Within PBEsol at r2SCAN's lattice, C on Si's site next to Cl on C's site in 4H-SiC (P63mc) (4H polytype, charge +3, Cs symmetry, local vibrational mode: the 2nd highest of 4) (remark: may lie within the host's longitudinal optical band) is found to have a harmonic frequency ω of 1007 1/cm. the gas-phase dissociation Zr(NEt2)2⁺ (rearranged) → Zr(NEt2) + NEt2⁺ (rearranged) was studied in ωB97M-V//ωB97X-D3(BJ) (remark: not checked against measurements; a ground state's spin is unsure), where its fragmentation energy at 0 K equals 3.87 eV. Within r2SCAN-D4//ωB97X-D3(BJ), the gas-phase dissociative ionization e⁻ + Ru(allyl) → Ru + allyl⁺ + 2 e⁻ (remark: not checked against measurements; an atom's spin-orbit lowering may be too small) is found to have a thermochemical threshold at 0 K of 10.96 eV. Within r2SCAN on r2SCAN+rVV10 geometries, a free-standing (001) film of 6 cation layers cut from anatase (I41/amd) TiO2 (2×2 cell, with 1 H2O taken up on each face per 57 Å² cell) (remark: not checked against measurements; these methods wrongly put other TiO2 phases below rutile) is found to have an excess energy over bulk rutile (space group P42/mnm) and isolated H2O at 0 K of 194.8 meV per cation and a bulk energy of the corresponding polymorph with respect to rutile (P42/mnm) of -42.5 meV per cation.